Calculated properties

La6YCd (R32)
functional: DFT-r2SCAN
mass density: 6.23 g/cm^3
cohesive energy: 3.66 eV/atom

Li5Ga7Al3Sn5Sb5 (Pmm2)
functional: r2SCAN+rVV10
mass density: 4.92 g/cm^3
decomposition energy (negative if stable): 47 meV per atom
cohesive energy: 3.11 eV/atom
total DOS at the Fermi energy: 0.01 per eV per atom

AlV3O6F2 (Cm)
functional: r2SCAN+U
mass density: 3.83 g/cm^3
decomposition energy (negative if stable): 58 meV per atom
total DOS at the Fermi energy: 0.10 per eV per atom

zirconium niobium nitride (Zr6NbN8) (Cm)
functional: DFT-r2SCAN
mass density: 6.69 g/cm^3
decomposition energy (negative if stable): 18 meV per atom
cohesive energy: 7.05 eV/atom
total DOS at the Fermi energy: 0.24 per eV per atom

Nd2BiO2 (I4/mmm)
functional: r2SCAN+rVV10
mass density: 7.95 g/cm^3
decomposition energy (negative if stable): -91 meV per atom
total DOS at the Fermi energy: 0.14 per eV per atom

Si3PON5 (P1)
functional: DFT-r2SCAN
mass density: 2.90 g/cm^3
decomposition energy (negative if stable): 4 meV per atom
cohesive energy: 5.73 eV/atom

yttrium silver telluride (YAg3Te3) (P-31m)
functional: r2SCAN+rVV10
mass density: 6.91 g/cm^3
decomposition energy (negative if stable): 16 meV per atom
cohesive energy: 3.67 eV/atom

MgZrTi2N4 (P4/mmm)
functional: DFT-r2SCAN
mass density: 5.38 g/cm^3
decomposition energy (negative if stable): 58 meV per atom
cohesive energy: 6.22 eV/atom
total DOS at the Fermi energy: 0.24 per eV per atom

K3NaSn4O6 (R3)
functional: r2SCAN+rVV10
mass density: 4.36 g/cm^3
decomposition energy (negative if stable): 46 meV per atom
cohesive energy: 4.10 eV/atom

Ag6Ge4Si6P12S (I-43m)
functional: DFT-r2SCAN
mass density: 4.39 g/cm^3
decomposition energy (negative if stable): 37 meV per atom
cohesive energy: 3.74 eV/atom

ruthenium aluminum boride (RuAlB) (Cmcm)
functional: DFT-r2SCAN
mass density: 6.98 g/cm^3
decomposition energy (negative if stable): 276 meV per atom
cohesive energy: 5.62 eV/atom
total DOS at the Fermi energy: 0.45 per eV per atom

Lu-Pd-Ag compound LuPd2Ag2 (C2/m)
functional: DFT-r2SCAN
mass density: 11.41 g/cm^3
decomposition energy (negative if stable): 115 meV per atom
cohesive energy: 4.14 eV/atom
total DOS at the Fermi energy: 0.40 per eV per atom

cesium magnesium thallium germanide (Cs6MgTl6Ge6) (R-3)
functional: DFT-r2SCAN
mass density: 5.38 g/cm^3
decomposition energy (negative if stable): 53 meV per atom
cohesive energy: 2.38 eV/atom

Al2Si2O7 (P2_1/c)
functional: DFT-r2SCAN
mass density: 3.22 g/cm^3
decomposition energy (negative if stable): 37 meV per atom
cohesive energy: 6.43 eV/atom
lab value: Al2Si2O7 (metakaolinite): density 2.6 g/cm³ (298 K)

Sr8HO7 (Fm-3m)
functional: r2SCAN+rVV10
mass density: 4.95 g/cm^3
cohesive energy: 5.02 eV/atom
total DOS at the Fermi energy: 0.254 per eV per atom

Sr-Al-Bi compound SrAl2Bi2 (R-3m)
functional: HSE06+D3
mass density: 6.14 g/cm^3
decomposition energy (negative if stable): 119 meV per atom